Calculated properties

cubic GaP, at the r2SCAN geometry / r²SCAN0 / calculated minimum direct band gap 3.74 eV; vs experiment: smallest direct gap = 2.88 eV